amorphous In-Zn oxide (In:Zn = 1:1), O atom (bonded to 1 In and 3 Zn; 2.76 Å from the defect) at an O vacancy holding two H (charge +2; as one H on metal and a hydroxyl; the missing O was bonded to 3 In; nearest metals In at 1.9 Å, In at 2.3 Å, In at 2.7 Å, Zn at 3.3 Å and Zn at 3.4 Å) by DFT-r2SCAN (remark: not checked against measurements; a learned potential made the glass; includes a lasting rearrangement of the glass; without the cell's charged background, about 0.2 eV higher per unit of positive charge; with the core hole its sign may differ) => initial-state O 1s core-level binding energy shift relative to the O average in the defect-free film 0.34 eV, initial-state oxygen 1s core-electron binding energy minus that of the same atom without the defect -0.17 eV
non-crystalline InGaZnO4, O atom (bonded to 2 In, 1 Ga and 1 Zn; to 2 In and 2 Ga without the defect; 2.80 Å from the defect) at an O vacancy with one H 2.3 Å away (charge -1; as H on metal; the missing O was bonded to 1 In and 2 Ga; the metals nearest to the vacant site are Ga at 1.5 Å, Zn at 1.6 Å, Zn at 2.3 Å, Ga at 2.5 Å and Ga at 3.0 Å) by DFT-r2SCAN (remark: not checked against measurements; a learned potential made the glass; metals trap two of the electrons, and in HSE06 such forms are almost never as stable as charge +1; without the cell's charged background, about 0.2 eV higher per unit of positive charge; with the core hole its sign may differ) => initial-state O 1s core-level binding energy shift relative to the O average in the defect-free film 0.42 eV, initial-state oxygen 1s core-electron binding energy minus that of the same atom without the defect 0.43 eV
amorphous InGaZnO_x (In/Ga/Zn molar ratio 1/4/1), O atom (bonded to 3 Ga; 2.88 Å from the defect) at an O vacancy holding one H (charge +1; as H on metal; the missing O was bonded to 3 Ga; nearest metals Ga at 1.7 Å, Ga at 1.9 Å, Ga at 2.4 Å, Ga at 3.6 Å and Ga at 3.8 Å) by DFT-r2SCAN (remark: not checked against measurements; a learned potential made the glass; without the cell's charged background, about 0.2 eV higher per unit of positive charge; with the core hole its sign may differ) => initial-state O 1s core-level binding energy shift relative to the O average in the defect-free film 0.27 eV, initial-state oxygen 1s core-electron binding energy minus that of the same atom without the defect 0.17 eV
amorphous InGaZnO_x (In/Ga/Zn molar ratio 2/3/1), O atom (bonded to 3 Ga; to 1 In and 2 Ga without the defect; 2.69 Å from the defect) at an O vacancy with one H 6.0 Å away (charge -1; as H on metal; the missing O was bonded to 1 In and 2 Ga; the metals nearest to the vacant site are In at 2.0 Å, Zn at 2.3 Å, Ga at 2.5 Å, Ga at 3.0 Å and In at 3.1 Å) by DFT-r2SCAN (remark: not checked against measurements; a learned potential made the glass; it may ionize in a larger cell; metals trap two of the electrons, and in HSE06 such forms are almost never as stable as charge +1; without the cell's charged background, about 0.2 eV higher per unit of positive charge; with the core hole its sign may differ) => initial-state O 1s core-level binding energy shift relative to the O average in the defect-free film 0.03 eV, initial-state oxygen 1s core-electron binding energy minus that of the same atom without the defect -0.22 eV